Simulation summary

PBEsol on HSE06 geometries gives a N-for-Si substitution (NSi) in zinc-blende Si0.5Ge0.5 (an ordered alloy, charge 0, spin 1/2, about Td symmetry, nucleus: Ge with 4 Si at 2.40 to 2.41 Å, 7.05 Å from the atom with the most spin, mean of 12 alike) (remark: rough, as it's sensitive to the k-mesh; the isotropic part lacks core polarization) an isotropic ⁷³Ge hyperfine constant of -5.31 MHz and a ⁷³Ge axial hyperfine parameter b (defined by A∥ = a + 2b) of -0.02 MHz.